Simulation summary

formula, space group, case, theory, electronic density of states near the Fermi level (within about 0.4 eV) [states/eV per atom]
Hf2Zr4CN5, "Pmmm, #47", "As_N (site 1 of 3), substituted fraction x = 1/20", HSE06, 0.268
Sc4Rh2PdZn, "R-3m, #166", "neutral Pd_Rh, 32-atom supercell", HSE06, 0.450